DFT results

1. Ag2Al2Be3Te8Zn [P-4]: HSE p-type Fermi surface complexity factor calculated with the HSE06 hybrid functional 1.5, m_h* in the lightest direction (HSE06) 0.48 m_0, maximum effective mass of holes over all directions with the HSE06 hybrid functional 0.53 m_0, minimum vertical separation between the two highest valence bands near the VBM (HSE06) 0.01 eV, assured N_v*K* for holes (HSE06) 1.5, assured hole density-of-states effective mass (HSE06) 0.69 m_0
2. Be4S3Te [Pmn21]: HSE p-type Fermi surface complexity factor calculated with the HSE06 hybrid functional 1.2, m_h* in the lightest direction (HSE06) 0.31 m_0, maximum effective mass of holes over all directions with the HSE06 hybrid functional 1.37 m_0, minimum vertical separation between the two highest valence bands near the VBM (HSE06) 0.17 eV, assured N_v*K* for holes (HSE06) 1.2, assured hole density-of-states effective mass (HSE06) 0.73 m_0
3. Be2MgTe4Zn [P21]: HSE p-type Fermi surface complexity factor calculated with the HSE06 hybrid functional 0.9, m_h* in the lightest direction (HSE06) 0.38 m_0, maximum effective mass of holes over all directions with the HSE06 hybrid functional 0.96 m_0, minimum vertical separation between the two highest valence bands near the VBM (HSE06) 0.05 eV, assured N_v*K* for holes (HSE06) 0.9, assured hole density-of-states effective mass (HSE06) 0.50 m_0
4. gallium sesquisulfide [Imm2]: HSE p-type Fermi surface complexity factor calculated with the HSE06 hybrid functional 2.3, m_h* in the lightest direction (HSE06) 0.43 m_0, maximum effective mass of holes over all directions with the HSE06 hybrid functional 4.43 m_0, minimum vertical separation between the two highest valence bands near the VBM (HSE06) 1.13 eV, assured N_v*K* for holes (HSE06) 2.3, assured hole density-of-states effective mass (HSE06) 1.84 m_0